β-cesium chromium trichloride (100) surface, slab thickness = 12.4 Å
functional: DFT (LDA)
remark: not the ground state
ionization potential: 3.31 eV

Si₅C₃ in P1, neutral Si vacancy defect (next to 4 C), calculated in a cell of 32 atoms
functional: DFT (r2SCAN)
average DOS within approximately ±0.4 eV of the Fermi level: 0.089 states/eV per atom